## zinc-blende BP (F-43m), Pd on B's site
HSE06 results
distance from the Pd atom to its nearest neighbour, P (charge +1): 2.17 Å
displacement of the Pd atom from the lattice site (charge +1): 0.31 Å
distance from the Pd atom to its nearest neighbour, P (charge -1): 2.17 Å
displacement of the Pd atom from the lattice site (charge -1): 0.16 Å